Relaxed structures from a DFT study of W at the coherent interface of Rh(111) with Ru(0001)

They can include metastable forms and reference structures, such as a clean host or a free molecule. Learned potentials proposed many of the starting structures, and made any amorphous part.

A periodic cell (Rh83Ru48W), relaxed in r2SCAN with the first 24 atoms held:
132
Lattice="8.0618 4.6545 0 -8.0618 4.6545 0 1.3436 -0.7757 23.9322" pbc="T T T"
Ru -1.354 2.332 19.419
Ru 1.334 2.332 19.419
Ru 4.021 2.332 19.419
Ru -5.385 4.658 19.419
Ru -2.697 4.659 19.419
Ru -0.01 4.659 19.419
Ru 2.677 4.659 19.419
Ru 5.365 4.659 19.419
Ru 8.052 4.659 19.419
Ru -1.354 6.986 19.419
Ru 1.334 6.986 19.419
Ru 4.021 6.986 19.419
Rh -0.01 1.556 21.583
Rh 2.678 1.556 21.583
Rh -6.728 3.884 21.583
Rh -4.041 3.883 21.583
Rh -1.354 3.883 21.583
Rh 1.334 3.883 21.583
Rh 4.021 3.883 21.583
Rh 6.708 3.884 21.583
Rh -2.697 6.21 21.583
Rh -0.01 6.21 21.583
Rh 2.677 6.21 21.583
Rh 5.365 6.21 21.583
Rh 1.335 0.777 2.074
Rh -2.697 3.105 2.071
Rh -0.01 3.105 2.072
Rh 2.677 3.106 2.071
Rh 5.365 3.105 2.07
Rh -4.041 5.432 2.071
Rh -1.354 5.434 2.074
Rh 1.334 5.432 2.07
Rh 4.02 5.432 2.073
Rh 6.708 5.433 2.072
Rh -0.01 7.76 2.07
Rh 2.678 7.76 2.07
Rh -1.353 2.331 4.268
Rh 1.334 2.331 4.263
Rh 4.021 2.331 4.265
Rh -5.387 4.659 4.262
Rh -2.697 4.657 4.263
Rh -0.009 4.657 4.262
Rh 2.68 4.659 4.261
Rh 5.365 4.658 4.262
Rh 8.052 4.658 4.263
Rh -1.353 6.982 4.263
Rh 1.334 6.985 4.265
Rh 4.022 6.986 4.263
Rh -4.05 3.889 6.44
Rh 1.344 3.889 6.44
Rh 6.708 3.873 6.44
Rh -2.695 1.557 6.46
Rh -0.011 1.557 6.46
Rh 2.674 1.558 6.46
Rh -1.353 3.881 6.459
Rh 4.025 3.885 6.46
Rh -2.698 6.206 6.46
Rh -0.009 6.206 6.46
Rh 2.681 6.213 6.46
Rh 1.33 8.539 6.46
Rh 1.341 0.773 8.647
Rh -1.352 5.439 8.648
Rh 4.015 5.428 8.647
Rh -1.353 0.785 8.667
Rh -2.69 3.1 8.668
Rh -0.015 3.1 8.668
Rh 2.679 3.105 8.651
Rh 5.367 3.103 8.651
Rh -4.041 5.431 8.651
Rh 1.336 5.432 8.651
Rh -0.01 7.758 8.651
Rh 2.678 7.76 8.651
Rh -0.021 0.018 10.883
Rh -4.023 2.335 10.884
W -1.354 2.33 10.853
Rh 1.316 2.335 10.883
Rh 4.021 2.331 10.882
Rh -2.691 4.64 10.883
Rh -0.017 4.641 10.883
Rh -5.385 4.659 10.885
Rh 2.678 4.658 10.885
Rh 5.376 4.673 10.882
Rh -1.354 6.985 10.885
Rh 1.333 6.986 10.883
Ru -2.698 1.558 13.048
Ru -0.005 1.558 13.048
Ru 2.679 1.56 13.049
Ru -6.727 3.887 13.049
Ru -1.352 3.89 13.049
Ru 4.024 3.887 13.049
Ru -2.695 6.213 13.049
Ru -0.008 6.213 13.049
Ru 2.68 6.215 13.049
Ru -4.037 3.887 13.051
Ru 1.334 3.886 13.051
Ru 6.71 3.888 13.051
Ru -4.043 2.339 15.171
Ru -1.353 2.333 15.155
Ru 1.337 2.339 15.171
Ru 4.022 2.332 15.167
Ru -5.385 4.661 15.167
Ru -2.703 4.659 15.17
Ru -0.002 4.659 15.17
Ru 2.68 4.661 15.167
Ru 5.37 4.654 15.171
Ru 8.049 4.654 15.171
Ru -1.353 6.986 15.166
Ru 1.334 6.987 15.167
Ru -2.694 1.56 17.303
Ru -0.01 1.56 17.303
Ru 2.68 1.558 17.306
Ru -6.725 3.886 17.306
Ru -4.038 3.886 17.307
Ru -1.352 3.885 17.304
Ru 1.334 3.885 17.307
Ru 4.021 3.886 17.306
Ru 6.71 3.887 17.308
Ru -2.695 6.215 17.306
Ru -0.009 6.215 17.306
Ru 2.677 6.213 17.306
Rh 1.334 0.781 23.814
Rh 4.02 0.781 23.814
Rh -5.385 3.108 23.813
Rh -2.698 3.108 23.813
Rh -0.01 3.108 23.814
Rh 2.677 3.108 23.812
Rh 5.364 3.108 23.813
Rh 8.051 3.108 23.812
Rh -1.354 5.436 23.814
Rh 1.333 5.435 23.813
Rh 4.02 5.435 23.814
Rh 6.708 5.435 23.813

A periodic cell (Rh83Ru48W), relaxed in r2SCAN with the first 24 atoms held:
132
Lattice="8.0618 4.6545 0 -8.0618 4.6545 0 1.3436 -0.7757 23.9322" pbc="T T T"
Ru -1.354 2.332 19.419
Ru 1.334 2.332 19.419
Ru 4.021 2.332 19.419
Ru -5.385 4.658 19.419
Ru -2.697 4.659 19.419
Ru -0.01 4.659 19.419
Ru 2.677 4.659 19.419
Ru 5.365 4.659 19.419
Ru 8.052 4.659 19.419
Ru -1.354 6.986 19.419
Ru 1.334 6.986 19.419
Ru 4.021 6.986 19.419
Rh -0.01 1.556 21.583
Rh 2.678 1.556 21.583
Rh -6.728 3.884 21.583
Rh -4.041 3.883 21.583
Rh -1.354 3.883 21.583
Rh 1.334 3.883 21.583
Rh 4.021 3.883 21.583
Rh 6.708 3.884 21.583
Rh -2.697 6.21 21.583
Rh -0.01 6.21 21.583
Rh 2.677 6.21 21.583
Rh 5.365 6.21 21.583
Rh 1.33 0.781 2.067
Rh -2.698 3.106 2.076
Rh -0.011 3.107 2.069
Rh 2.676 3.106 2.072
Rh 5.364 3.104 2.069
Rh -4.042 5.433 2.069
Rh -1.354 5.433 2.069
Rh 1.336 5.435 2.067
Rh 4.021 5.434 2.069
Rh 6.707 5.434 2.069
Rh -0.011 7.761 2.072
Rh 2.677 7.761 2.069
Rh 5.363 4.645 4.244
Rh -5.398 4.666 4.242
Rh 0.002 4.666 4.242
Rh -4.04 2.333 4.266
Rh -1.356 2.333 4.266
Rh 1.33 2.335 4.267
Rh 4.019 2.327 4.267
Rh -2.698 4.657 4.266
Rh 2.681 4.66 4.267
Rh 8.046 4.66 4.267
Rh -1.354 6.981 4.267
Rh 1.336 6.99 4.267
Rh -2.699 1.568 6.473
Rh -0.004 1.553 6.457
Rh 2.675 1.555 6.461
Rh -6.729 3.886 6.461
Rh -4.032 3.879 6.474
Rh -1.363 3.878 6.474
Rh 1.332 3.886 6.461
Rh 4.022 3.884 6.46
Rh 6.705 3.884 6.46
Rh -2.698 6.219 6.457
Rh -0.01 6.21 6.461
Rh 2.669 6.208 6.457
W -2.698 3.108 8.631
Rh -1.363 0.8 8.652
Rh 1.334 0.779 8.652
Rh -5.362 3.105 8.653
Rh -0.033 3.105 8.652
Rh 2.678 3.106 8.654
Rh 5.364 3.108 8.652
Rh -4.029 5.415 8.652
Rh -1.366 5.415 8.653
Rh 1.332 5.433 8.652
Rh 4.03 5.455 8.652
Rh -0.012 7.761 8.655
Rh -0.009 0.005 10.882
Rh -4.036 2.335 10.874
Rh -1.361 2.335 10.873
Rh 1.333 2.33 10.883
Rh 4.021 2.333 10.883
Rh -2.699 4.65 10.872
Rh -5.392 4.661 10.886
Rh -0.005 4.662 10.885
Rh 2.674 4.659 10.883
Rh 5.363 4.652 10.884
Rh -1.357 6.987 10.883
Rh 1.332 6.984 10.882
Ru 2.682 1.559 13.049
Ru -6.725 3.885 13.049
Ru 1.332 3.885 13.049
Ru 4.021 3.891 13.048
Ru 6.71 3.891 13.048
Ru -0.012 6.213 13.049
Ru -2.696 1.557 13.053
Ru -0.005 1.558 13.068
Ru -4.041 3.889 13.053
Ru -1.351 3.888 13.053
Ru -2.696 6.218 13.068
Ru 2.674 6.212 13.068
Ru -4.04 2.333 15.166
Ru -1.354 2.333 15.165
Ru 1.335 2.333 15.165
Ru 4.021 2.334 15.165
Ru -5.385 4.66 15.169
Ru -2.697 4.66 15.166
Ru -0.009 4.661 15.169
Ru 2.677 4.659 15.165
Ru 5.365 4.66 15.168
Ru 8.053 4.659 15.166
Ru -1.353 6.989 15.165
Ru 1.332 6.988 15.165
Ru -2.696 1.559 17.303
Ru -0.009 1.559 17.306
Ru 2.678 1.56 17.303
Ru -6.728 3.886 17.304
Ru -4.039 3.886 17.303
Ru -1.353 3.886 17.304
Ru 1.335 3.886 17.303
Ru 4.021 3.886 17.304
Ru 6.71 3.886 17.303
Ru -2.696 6.214 17.307
Ru -0.009 6.214 17.303
Ru 2.678 6.214 17.306
Rh -1.355 0.782 23.814
Rh 1.334 0.781 23.815
Rh 4.02 0.782 23.811
Rh -5.385 3.109 23.811
Rh -2.698 3.108 23.813
Rh -0.012 3.108 23.813
Rh 2.676 3.109 23.811
Rh 5.364 3.108 23.811
Rh 8.051 3.108 23.811
Rh -1.355 5.437 23.816
Rh 1.333 5.436 23.811
Rh 4.019 5.435 23.815

A slab (Rh83Ru48W), relaxed in r2SCAN with the first 24 atoms held:
132
Lattice="8.0618 4.6545 0 -8.0618 4.6545 0 0 0 34.64" pbc="T T F"
Ru -0.002 0.003 12.831
Ru -4.033 2.33 12.831
Ru -1.346 2.33 12.831
Ru 1.341 2.33 12.831
Ru 4.029 2.33 12.831
Ru -5.377 4.657 12.831
Ru -2.689 4.657 12.831
Ru -0.002 4.657 12.831
Ru 2.685 4.657 12.831
Ru 5.372 4.657 12.831
Ru -1.346 6.984 12.831
Ru 1.341 6.984 12.831
Rh -2.69 1.555 14.995
Rh -0.002 1.554 14.995
Rh 2.685 1.555 14.995
Rh -6.721 3.882 14.995
Rh -4.033 3.881 14.995
Rh -1.346 3.881 14.995
Rh 1.341 3.881 14.995
Rh 4.029 3.881 14.995
Rh 6.716 3.882 14.995
Rh -2.689 6.209 14.995
Rh -0.002 6.209 14.995
Rh 2.685 6.209 14.995
Ru -2.687 1.555 6.505
Ru 0 1.555 6.505
Ru 2.687 1.555 6.505
Ru -6.718 3.882 6.505
Ru -4.031 3.882 6.505
Ru -1.344 3.882 6.505
Ru 1.343 3.882 6.505
Ru 4.031 3.882 6.505
Ru 6.718 3.882 6.505
Ru -2.688 6.21 6.505
Ru 0 6.21 6.505
Ru 2.687 6.21 6.505
Ru -0.001 0.003 8.566
Ru -4.032 2.33 8.566
Ru -1.345 2.33 8.565
Ru 1.342 2.33 8.566
Ru 4.03 2.33 8.565
Ru -5.376 4.657 8.566
Ru -2.688 4.657 8.566
Ru -0.001 4.657 8.566
Ru 2.686 4.657 8.566
Ru 5.373 4.658 8.566
Ru -1.345 6.985 8.566
Ru 1.342 6.985 8.565
Ru -2.69 1.553 10.712
Ru -0.003 1.554 10.712
Ru 2.684 1.554 10.712
Ru -6.721 3.881 10.712
Ru -4.034 3.881 10.711
Ru -1.346 3.881 10.712
Ru 1.341 3.881 10.711
Ru 4.028 3.881 10.712
Ru 6.715 3.881 10.711
Ru -2.69 6.208 10.712
Ru -0.003 6.208 10.712
Ru 2.685 6.208 10.712
Rh -1.346 0.779 17.224
Rh 1.342 0.778 17.227
Rh -5.378 3.106 17.222
Rh -2.689 3.105 17.224
Rh -0.003 3.105 17.224
Rh 2.685 3.106 17.222
Rh 5.372 3.105 17.222
Rh -4.034 5.433 17.222
Rh -1.346 5.434 17.227
Rh 1.342 5.433 17.222
Rh 4.027 5.432 17.227
Rh -0.003 7.759 17.222
Rh -0.004 0.002 19.414
Rh -1.348 2.329 19.422
Rh 1.339 2.328 19.414
Rh 4.027 2.329 19.417
Rh -5.378 4.656 19.417
Rh -2.69 4.656 19.414
Rh -0.005 4.656 19.414
Rh 2.683 4.656 19.418
Rh 5.37 4.657 19.414
Rh -1.348 6.984 19.417
Rh 1.339 6.983 19.418
Rh 4.028 6.983 19.414
Rh -2.69 1.554 21.617
Rh -0.008 1.554 21.617
Rh 2.68 1.554 21.615
Rh -4.047 3.886 21.593
Rh -1.349 3.877 21.617
Rh 1.348 3.885 21.593
Rh 4.028 3.881 21.614
Rh -2.692 6.204 21.614
Rh -0.005 6.204 21.615
Rh 2.684 6.208 21.614
Rh -1.349 8.522 21.593
Rh 1.336 8.535 21.614
Rh -1.35 0.788 23.826
Rh 1.34 0.775 23.816
Rh -2.683 3.098 23.826
Rh -0.017 3.097 23.826
Rh 2.68 3.104 23.822
Rh 5.369 3.104 23.822
Rh -4.037 5.429 23.822
Rh -1.35 5.433 23.816
Rh 1.337 5.429 23.822
Rh 4.022 5.429 23.817
Rh -0.007 7.758 23.822
Rh 2.682 7.758 23.822
Rh -0.02 0.026 25.997
Rh -4.009 2.328 25.996
Rh 1.309 2.327 25.997
Rh 4.025 2.328 25.993
Rh -2.679 4.63 25.997
Rh -0.021 4.63 25.997
Rh -5.38 4.655 25.993
Rh 2.681 4.655 25.993
Rh 5.383 4.679 25.996
Rh -1.349 6.982 25.993
Rh 1.338 6.982 25.993
W -1.35 2.327 26.079
Rh 4.012 3.869 28.14
Rh -5.37 6.201 28.14
Rh -2.699 6.219 28.139
Rh -0.006 6.218 28.14
Rh 2.666 6.2 28.14
Rh 1.346 8.522 28.139
Rh -2.686 1.556 28.17
Rh -0.018 1.556 28.171
Rh -4.043 3.878 28.157
Rh -1.352 3.866 28.171
Rh 1.336 3.878 28.158
Rh 6.708 3.874 28.157

A slab (Rh84Ru48W), relaxed in r2SCAN with the first 24 atoms held:
133
Lattice="8.0618 4.6545 0 -8.0618 4.6545 0 0 0 34.64" pbc="T T F"
Ru -0.002 0.003 12.831
Ru -4.033 2.33 12.831
Ru -1.346 2.33 12.831
Ru 1.341 2.33 12.831
Ru 4.029 2.33 12.831
Ru -5.377 4.657 12.831
Ru -2.689 4.657 12.831
Ru -0.002 4.657 12.831
Ru 2.685 4.657 12.831
Ru 5.372 4.657 12.831
Ru -1.346 6.984 12.831
Ru 1.341 6.984 12.831
Rh -2.69 1.555 14.995
Rh -0.002 1.554 14.995
Rh 2.685 1.555 14.995
Rh -6.721 3.882 14.995
Rh -4.033 3.881 14.995
Rh -1.346 3.881 14.995
Rh 1.341 3.881 14.995
Rh 4.029 3.881 14.995
Rh 6.716 3.882 14.995
Rh -2.689 6.209 14.995
Rh -0.002 6.209 14.995
Rh 2.685 6.209 14.995
W 4.026 6.983 4.769
Ru -2.593 1.5 6.405
Ru -4.032 3.992 6.406
Ru 2.588 6.152 6.405
Ru 0.003 1.538 6.504
Ru 2.695 1.567 6.503
Ru -6.736 3.892 6.498
Ru -1.328 3.891 6.5
Ru 1.324 3.884 6.504
Ru 4.03 3.862 6.497
Ru -2.701 6.222 6.504
Ru -0.009 6.192 6.504
Ru -1.33 8.537 6.503
Ru -0.006 0.004 8.565
Ru -4.033 2.33 8.592
Ru -1.346 2.336 8.579
Ru 1.341 2.33 8.567
Ru 4.028 2.326 8.565
Ru -5.381 4.653 8.578
Ru -2.684 4.653 8.579
Ru 0.003 4.66 8.566
Ru 2.691 4.654 8.578
Ru 5.367 4.655 8.578
Ru -1.345 6.984 8.567
Ru 1.342 6.991 8.578
Ru -2.686 1.551 10.702
Ru -0.003 1.554 10.71
Ru 2.683 1.554 10.711
Ru -6.718 3.879 10.724
Ru -4.034 3.886 10.703
Ru -1.349 3.879 10.724
Ru 1.341 3.881 10.711
Ru 4.028 3.885 10.724
Ru 6.715 3.88 10.711
Ru -2.69 6.208 10.71
Ru -0.003 6.209 10.711
Ru 2.679 6.205 10.702
Rh -1.345 0.778 17.224
Rh 1.342 0.778 17.224
Rh -5.377 3.106 17.225
Rh -2.69 3.106 17.225
Rh -0.003 3.105 17.224
Rh 2.684 3.106 17.224
Rh 5.372 3.106 17.224
Rh -4.033 5.434 17.224
Rh -1.346 5.433 17.224
Rh 1.34 5.432 17.224
Rh 4.029 5.433 17.225
Rh -0.003 7.759 17.224
Rh -0.004 0.002 19.418
Rh -4.035 2.329 19.416
Rh -1.347 2.329 19.417
Rh 1.34 2.329 19.417
Rh 4.027 2.329 19.418
Rh -5.379 4.657 19.417
Rh -2.691 4.657 19.417
Rh -0.004 4.656 19.418
Rh 2.683 4.656 19.417
Rh 5.371 4.656 19.417
Rh -1.348 6.983 19.417
Rh 1.339 6.983 19.417
Rh -0.005 1.553 21.611
Rh 2.682 1.553 21.611
Rh -4.036 3.88 21.611
Rh -1.349 3.88 21.611
Rh 1.339 3.88 21.611
Rh 4.026 3.88 21.611
Rh 6.713 3.88 21.611
Rh -2.692 6.207 21.611
Rh -0.005 6.207 21.611
Rh 2.683 6.207 21.611
Rh 5.369 6.207 21.611
Rh 1.339 8.534 21.611
Rh 1.337 0.776 23.816
Rh -2.693 3.103 23.816
Rh -0.006 3.103 23.816
Rh 2.681 3.103 23.816
Rh 5.368 3.103 23.816
Rh -4.037 5.431 23.817
Rh -1.35 5.431 23.816
Rh 1.337 5.431 23.817
Rh 4.025 5.431 23.816
Rh 6.712 5.431 23.817
Rh -0.006 7.758 23.816
Rh 2.681 7.758 23.816
Rh -1.349 2.328 25.994
Rh 1.338 2.328 25.994
Rh 4.025 2.328 25.994
Rh -5.38 4.655 25.994
Rh -2.693 4.655 25.994
Rh -0.006 4.655 25.995
Rh 2.682 4.655 25.994
Rh 5.369 4.655 25.994
Rh 8.056 4.655 25.994
Rh -1.349 6.982 25.994
Rh 1.338 6.982 25.994
Rh 4.025 6.983 25.994
Rh -0.009 1.55 28.147
Rh 2.679 1.55 28.147
Rh -4.04 3.878 28.147
Rh -1.352 3.878 28.147
Rh 1.335 3.878 28.147
Rh 4.022 3.878 28.147
Rh 6.709 3.878 28.147
Rh -2.696 6.205 28.147
Rh -0.009 6.205 28.147
Rh 2.679 6.205 28.147
Rh 5.366 6.205 28.147
Rh 1.335 8.532 28.147
